DFT results

| Formula | System | Method | Remark | Mean optical permittivity |
|---|---|---|---|---|
| tetragonal (P42/nmc) Hf0.5Zr0.5O2 with La on 6.25% of the cation sites, compensating vacancies on 1.56% of the O sites and uncompensated vacancies on 3.12% of the O sites | stress-free, one quasi-random Hf15Zr15La2O61 cell | r2SCAN meta-GGA | not checked against measurements; the tetragonal cell is distorted, and is tetragonal only on average | 5.26 |
| t-HfO2:Al (P42/nmc) with 6.25% Al on the cation sublattice and 1.56% charge-compensating V_O on the O sublattice | Hf30Al2O63 SQS supercell, one configuration, matched to the polar phase's (111) plane at -1% biaxial strain, own lowest-energy orientation | DFT-LDA | not checked against measurements; the tetragonal cell is distorted, and is tetragonal only on average | 5.03 |